According to DFT-PBEsol, Ga₄N₂AsSb [Pmm2, no. 25] (remark: without LO-TO splitting) has a highest optical phonon frequency at Γ of 606 cm^-1.
At the PET-OMat-S (machine-learned potential) level, Ir3NiCu2 [P4mm] (remark: without LO-TO splitting) shows a highest optical phonon frequency at Γ of 246 cm^-1.
According to PET-MAD-S 1.6 (machine-learned potential), hafnium zirconium boride (HfZrB₂) [P4/mmm, no. 123] (remark: without LO-TO splitting) has a highest optical phonon frequency at Γ of 476 cm^-1.
According to PET-OMAD-S (machine-learned potential), Zr2V4TaMoGe4 [I4mm] (remark: without LO-TO splitting) has a highest optical phonon frequency at Γ of 312 cm^-1.
At the rVV10 level, zirconium vanadium sulfide (ZrVS₄) [P3̄m1, no. 164] (remark: without LO-TO splitting) shows a highest optical phonon frequency at Γ of 356 cm^-1.
At the MACE-MPA-0 (machine-learned potential) level, barium lutetium oxide (Ba₂Lu₂O₅) [Ima2, no. 46] (remark: without LO-TO splitting) shows a highest optical phonon frequency at Γ of 636 cm^-1.
At the SevenNet-l3i5 (machine-learned potential) level, InAl3As3Sb [Amm2] (remark: without LO-TO splitting) shows a highest optical phonon frequency at Γ of 336 cm^-1.
According to PET-OMat-S (machine-learned potential), Ni₂In intermetallic [Fd3̄m, no. 227] (remark: without LO-TO splitting) has a highest optical phonon frequency at Γ of 318 cm^-1.
According to MACE-MPA-0 (machine-learned potential), Ca4Ti3O10 [I4/mmm] (remark: without LO-TO splitting) has a highest optical phonon frequency at Γ of 786 cm^-1.
At the MACE-MPA-0+D3(BJ) (machine-learned potential) level, La2Sb2O4I3Br [I4mm] (remark: without LO-TO splitting) shows a highest optical phonon frequency at Γ of 514 cm^-1.
At the BEEF-vdW level, hafnium aluminum nitride (HfAlN) [P4/nmm, no. 129] (remark: without LO-TO splitting) shows a highest optical phonon frequency at Γ of 511 cm^-1.
According to PET-MAD-S 1.6 (machine-learned potential), Al₅NPAs₃ [R3m, no. 160] (remark: without LO-TO splitting) has a highest optical phonon frequency at Γ of 710 cm^-1.
At the DFT-HSE06 level, TaRhCu₂Ni₂ intermetallic [Imm2, no. 44] (remark: without LO-TO splitting) shows a highest optical phonon frequency at Γ of 415 cm^-1.
At the MACE-MPA-0 (machine-learned potential) level, Pt₅PdZn₄ intermetallic [P4/mmm, no. 123] (remark: without LO-TO splitting) shows a highest optical phonon frequency at Γ of 192 cm^-1.
According to PET-OMat-S (machine-learned potential), Ti₆SnBi₂ intermetallic [P6̄2m, no. 189] (remark: without LO-TO splitting) has a highest optical phonon frequency at Γ of 290 cm^-1.
At the DFT-PBEsol level, GeSiO₄ [I4₁md, no. 109] (biaxial ε∥ = +1.5%, (001) plane) (remark: without LO-TO splitting) shows a highest optical phonon frequency at Γ of 851 cm^-1.
At the PET-OMAD-S (machine-learned potential) level, In₅SiS₄ [I4/m, no. 87] (remark: without LO-TO splitting) shows a highest optical phonon frequency at Γ of 268 cm^-1.
According to MACE-MPA-0 (machine-learned potential), AuNiSn intermetallic [P6̄2m, no. 189] (remark: without LO-TO splitting) has a highest optical phonon frequency at Γ of 175 cm^-1.
According to DFT-HSE06, cobalt silver antimonide (CoAgSb₆) [R3̄, no. 148] (remark: without LO-TO splitting) has a highest optical phonon frequency at Γ of 227 cm^-1.
At the DFT-PBEsol level, lead vanadium oxide (Pb₂VO₄) [I4/mmm, no. 139] (remark: without LO-TO splitting) shows a highest optical phonon frequency at Γ of 525 cm^-1.
According to SevenNet-0 (machine-learned potential), KMgAsO₄ [I4̄, no. 82] (remark: without LO-TO splitting) has a highest optical phonon frequency at Γ of 832 cm^-1.
According to DFT-r2SCAN, lead iridium bismuth oxide (Pb₂IrBiO₆) [R3̄, no. 148] (remark: without LO-TO splitting) has a highest optical phonon frequency at Γ of 633 cm^-1.
At the DFT-r2SCAN level, Y₃NiIn₅ intermetallic [P6̄2m, no. 189] (remark: without LO-TO splitting) shows a highest optical phonon frequency at Γ of 170 cm^-1.
According to DFT-PBEsol, iridium gold sulfide (IrAuS₄) [P2/m, no. 10] (remark: without LO-TO splitting) has a highest optical phonon frequency at Γ of 435 cm^-1.
At the rVV10 level, C₂H₇ClN₄O₅ [P2₁/c, no. 14] (external pressure of 2 GPa) (remark: without LO-TO splitting) shows a highest optical phonon frequency at Γ of 3524 cm^-1.
According to HISS, K₅AgO₂Po [P4/mmm, no. 123] (remark: without LO-TO splitting) has a highest optical phonon frequency at Γ of 538 cm^-1.
At the MACE-MPA-0 (machine-learned potential) level, indium gallium arsenide (InGaAs₂) [P3m1, no. 156] (in the InGaP₂ lattice) (remark: without LO-TO splitting) shows a highest optical phonon frequency at Γ of 277 cm^-1.
At the PET-OMAD-S (machine-learned potential) level, Ge₇Si [P4̄m2, no. 115] (+2% uniaxial strain parallel to [100]) (remark: without LO-TO splitting) shows a highest optical phonon frequency at Γ of 374 cm^-1.
According to EAM (force field), FeCoNi₅ intermetallic [Imm2, no. 44] (remark: without LO-TO splitting) has a highest optical phonon frequency at Γ of 309 cm^-1.
At the DFT-r2SCAN level, titanium selenide (TiSe) [P6₃/mmc, no. 194] (in the TiPo lattice) (remark: without LO-TO splitting) shows a highest optical phonon frequency at Γ of 121 cm^-1.
At the rVV10 level, C₈H₁₀N₂Se₆ [P1, no. 1] (remark: without LO-TO splitting) shows a highest optical phonon frequency at Γ of 3124 cm^-1.
At the MACE-MPA-0 (machine-learned potential) level, SrPbHf2O6 [Imm2] (remark: without LO-TO splitting) shows a highest optical phonon frequency at Γ of 754 cm^-1.